We ran r2SCAN on Ba$_{3}$Cu$_{4}$As$_{4}$ (#12) and found that its number of electrons in occupied 4p states per As atom is 4.4 and its band center ε_4p − E$_{F}$ of occupied As states is -3.27 eV.
We ran r2SCAN on GaSn (#63) and found that its number of electrons in occupied 5p states per Sn atom is 2.4 and its band center ε_5p − E$_{F}$ of occupied Sn states is -3.21 eV.
We ran r2SCAN on Mg12In5Bi2 (C2/m) and found that its number of electrons in occupied 6p states per Bi atom is 4.4 and its band center ε_6p − E$_{F}$ of occupied Bi states is -2.79 eV.
When Y$_{2}$V$_{2}$Ge$_{2}$C (#139) is calculated with r2SCAN, the number of electrons in occupied 4d states per Y atom is 2.1, the band center ε_4d − E$_{F}$ of occupied Y states is -2.60 eV, the number of electrons in occupied 3d states per V atom is 3.8, the band center ε_3d − E$_{F}$ of occupied V states is -2.25 eV, the number of electrons in occupied 4s states per Ge atom is 1.4 and the band center ε_4s − E$_{F}$ of occupied Ge states is -8.93 eV.
When BaSnF₄ (barium tetrafluorostannate) (P4/nmm, No. 129) is calculated with r2SCAN+rVV10, the number of electrons in occupied 2p states per F atom is 5.7 and the band center ε_2p − E$_{VBM}$ of occupied F states is -3.54 eV.
When HfTiGe (P-62m) is calculated with r2SCAN, the number of electrons in occupied 4p states per Ge atom is 3.2 and the band center ε_4p − E$_{F}$ of occupied Ge states is -3.02 eV.
When C20H25NO4 (P1) is calculated with r2SCAN+rVV10, the number of electrons in occupied 2p states per C atom is 2.8, the band center ε_2p − E$_{VBM}$ of occupied C states is -4.66 eV, the number of electrons in occupied 1s states per H atom is 0.7, the band center ε_1s − E$_{VBM}$ of occupied H states is -4.79 eV, the number of electrons in occupied 2p states per O atom is 4.5 and the band center ε_2p − E$_{VBM}$ of occupied O states is -3.81 eV.
We ran r2SCAN on La$_{3}$FeInS$_{7}$ (#173) and found that its number of electrons in occupied 5d states per La atom is 1.7, its number of electrons in occupied 4f states per La atom is 0.2, its band center ε_4f − E$_{VBM}$ of occupied La states is -2.26 eV, its number of electrons in occupied 3d states per Fe atom is 6.3, its band center ε_3d − E$_{VBM}$ of occupied Fe states is -3.23 eV and its number of electrons in occupied 5s states per In atom is 0.9.
We ran r2SCAN+rVV10 on Y$_{5}$ZrSb$_{6}$ (#12) and found that its number of electrons in occupied 4d states per Y atom is 2.0, its number of electrons in occupied 4d states per Zr atom is 2.9, its band center ε_4d − E$_{F}$ of occupied Zr states is -2.73 eV, its number of electrons in occupied 5s states per Sb atom is 1.5, its band center ε_5s − E$_{F}$ of occupied Sb states is -9.59 eV and its number of electrons in occupied 5p states per Sb atom is 3.9.
We ran r2SCAN on KTbP2O7·2H2O (P21/c) and found that its number of electrons in occupied 3p states per P atom is 1.1, its band center ε_3p − E$_{VBM}$ of occupied P states is -4.87 eV, its number of electrons in occupied 2p states per O atom is 5.0 and its band center ε_2p − E$_{VBM}$ of occupied O states is -2.72 eV.
We ran r2SCAN on Ca$_{4}$GdO(BO$_{3}$)$_{3}$ (#8) and found that its number of electrons in occupied 5d states per Gd atom is 1.2, its band center ε_5d − E$_{VBM}$ of occupied Gd states is -2.30 eV, its number of electrons in occupied 4f states per Gd atom is 7.1, its band center ε_4f − E$_{VBM}$ of occupied Gd states is -2.12 eV, its number of electrons in occupied 2p states per B atom is 1.1 and its band center ε_2p − E$_{VBM}$ of occupied B states is -4.14 eV.
We ran r2SCAN on BaAuAl$_{2}$Si (#107) and found that its number of electrons in occupied 3p states per Si atom is 3.3 and its band center ε_3p − E$_{F}$ of occupied Si states is -2.90 eV.
We ran r2SCAN on La3Rh4Ga2Si2 (Immm) and found that its number of electrons in occupied 4s states per Ga atom is 1.1, its band center ε_4s − E$_{F}$ of occupied Ga states is -6.44 eV, its number of electrons in occupied 4p states per Ga atom is 2.1, its band center ε_4p − E$_{F}$ of occupied Ga states is -2.10 eV, its number of electrons in occupied 3p states per Si atom is 2.7 and its band center ε_3p − E$_{F}$ of occupied Si states is -3.73 eV.
When YSbO4 (P-1) is calculated with r2SCAN, the number of electrons in occupied 2p states per O atom is 5.0 and the band center ε_2p − E$_{VBM}$ of occupied O states is -1.96 eV.
We ran r2SCAN on BaTa$_{2}$F$_{11}$ (#72) and found that its number of electrons in occupied 5p states per Ba atom is 5.9, its band center ε_5p − E$_{F}$ of occupied Ba states is -13.93 eV, its number of electrons in occupied 5d states per Ta atom is 2.2, its band center ε_5d − E$_{F}$ of occupied Ta states is -8.07 eV, its number of electrons in occupied 2p states per F atom is 5.5 and its band center ε_2p − E$_{F}$ of occupied F states is -7.58 eV.
We ran r2SCAN on Sr$_{4}$Pd$_{4}$Si (#86) and found that its number of electrons in occupied 4d states per Pd atom is 9.6, its band center ε_4d − E$_{F}$ of occupied Pd states is -2.99 eV, its number of electrons in occupied 3p states per Si atom is 3.1 and its band center ε_3p − E$_{F}$ of occupied Si states is -3.23 eV.
When YFe$_{4}$B (#191) is calculated with r2SCAN, the number of electrons in occupied 4d states per Y atom is 2.3, the band center ε_4d − E$_{F}$ of occupied Y states is -2.54 eV, the number of electrons in occupied 3d states per Fe atom is 6.7, the band center ε_3d − E$_{F}$ of occupied Fe states is -2.56 eV, the number of electrons in occupied 2p states per B atom is 2.8 and the band center ε_2p − E$_{F}$ of occupied B states is -3.84 eV.
When RbZrP$_{2}$Se$_{7}$ (#5) is calculated with r2SCAN+rVV10, the number of electrons in occupied 4p states per Rb atom is 6.0, the band center ε_4p − E$_{F}$ of occupied Rb states is -12.11 eV, the number of electrons in occupied 4d states per Zr atom is 2.7, the band center ε_4d − E$_{F}$ of occupied Zr states is -3.46 eV, the number of electrons in occupied 3p states per P atom is 2.9 and the number of electrons in occupied 4p states per Se atom is 4.4.
When ScNi$_{4}$Cu$_{2}$ (#139) is calculated with r2SCAN, the number of electrons in occupied 3d states per Sc atom is 1.9, the band center ε_3d − E$_{F}$ of occupied Sc states is -2.53 eV, the number of electrons in occupied 3d states per Ni atom is 8.9, the band center ε_3d − E$_{F}$ of occupied Ni states is -1.64 eV, the number of electrons in occupied 3d states per Cu atom is 9.7 and the band center ε_3d − E$_{F}$ of occupied Cu states is -3.19 eV.
We ran r2SCAN+rVV10 on huangite CaAl$_{6}$(SO$_{4}$)$_{4}$(OH)$_{12}$ and found that its number of electrons in occupied 3p states per Al atom is 0.7, its band center ε_3p − E$_{VBM}$ of occupied Al states is -4.79 eV, its number of electrons in occupied 1s states per H atom is 0.3, its band center ε_1s − E$_{VBM}$ of occupied H states is -5.70 eV, its number of electrons in occupied 3p states per S atom is 1.2 and its band center ε_3p − E$_{VBM}$ of occupied S states is -6.68 eV.
We ran r2SCAN+U on K3UBr6 (P21/c) and found that its number of electrons in occupied 3p states per K atom is 6.0, its band center ε_3p − E$_{VBM}$ of occupied K states is -14.21 eV, its number of electrons in occupied 6d states per U atom is 1.7, its number of electrons in occupied 5f states per U atom is 3.2, its band center ε_5f − E$_{VBM}$ of occupied U states is -0.08 eV and its number of electrons in occupied 4p states per Br atom is 5.6.
When YPtZnAl$_{2}$ (#107) is calculated with r2SCAN, the number of electrons in occupied 3p states per Al atom is 2.5 and the band center ε_3p − E$_{F}$ of occupied Al states is -3.46 eV.
We ran r2SCAN on Pt3CuGa (C2/c) and found that its number of electrons in occupied 4p states per Ga atom is 2.3 and its band center ε_4p − E$_{F}$ of occupied Ga states is -4.74 eV.
When InPuSn$_{2}$Cl$_{8}$ (#2) is calculated with r2SCAN+U, the number of electrons in occupied 5s states per Sn atom is 1.9, the band center ε_5s − E$_{VBM}$ of occupied Sn states is -4.91 eV, the number of electrons in occupied 5p states per Sn atom is 1.3, the number of electrons in occupied 3p states per Cl atom is 5.4 and the band center ε_3p − E$_{VBM}$ of occupied Cl states is -2.87 eV.
When Gd$_{2}$PCl$_{2}$ (#164) is calculated with r2SCAN+rVV10, the number of electrons in occupied 3p states per Cl atom is 5.4 and the band center ε_3p − E$_{F}$ of occupied Cl states is -5.62 eV.
We ran r2SCAN on Rb$_{3}$AgPb$_{2}$F$_{9}$ (#164) and found that its number of electrons in occupied 4p states per Rb atom is 6.0, its band center ε_4p − E$_{F}$ of occupied Rb states is -10.42 eV, its number of electrons in occupied 4d states per Ag atom is 9.6, its band center ε_4d − E$_{F}$ of occupied Ag states is -2.16 eV, its number of electrons in occupied 6s states per Pb atom is 1.7 and its band center ε_6s − E$_{F}$ of occupied Pb states is -5.57 eV.
When antiperovskite Mn3InN (Pm-3m) is calculated with r2SCAN, the number of electrons in occupied 2p states per N atom is 4.4 and the band center ε_2p − E$_{F}$ of occupied N states is -5.81 eV.
We ran r2SCAN on Ca$_{3}$Cm$_{2}$Sb$_{3}$O$_{14}$ (#2) and found that its Cm 6d orbital occupancy per atom is 1.2, its Cm 6d band centre vs. E$_{F}$ (occupied states) is -3.40 eV, its Cm 5f orbital occupancy per atom is 7.0, its Cm 5f band centre vs. E$_{F}$ (occupied states) is -1.73 eV, its number of electrons in occupied 5s states per Sb atom is 0.7 and its band center ε_5s − E$_{F}$ of occupied Sb states is -8.59 eV.
We ran r2SCAN on Cs$_{2}$Pt(SeO$_{3}$)$_{2}$ (#12) and found that its number of electrons in occupied 2p states per O atom is 4.8 and its band center ε_2p − E$_{VBM}$ of occupied O states is -3.84 eV.
We ran r2SCAN+U on PbCd$_{2}$Ni$_{6}$Te$_{3}$O$_{18}$ (#176) and found that its number of electrons in occupied 2p states per O atom is 5.1 and its band center ε_2p − E$_{VBM}$ of occupied O states is -2.96 eV.
When Sr2Ni8P (Amm2) is calculated with r2SCAN, the number of electrons in occupied 3d states per Ni atom is 8.9, the band center ε_3d − E$_{F}$ of occupied Ni states is -1.79 eV, the number of electrons in occupied 3p states per P atom is 4.0 and the band center ε_3p − E$_{F}$ of occupied P states is -4.63 eV.
We ran r2SCAN+rVV10 on CaAgHgBr$_{5}$ (#15) and found that its number of electrons in occupied 4d states per Ag atom is 9.9, its band center ε_4d − E$_{VBM}$ of occupied Ag states is -2.01 eV, its number of electrons in occupied 5d states per Hg atom is 10, its band center ε_5d − E$_{VBM}$ of occupied Hg states is -5.93 eV, its number of electrons in occupied 4p states per Br atom is 5.6 and its band center ε_4p − E$_{VBM}$ of occupied Br states is -1.84 eV.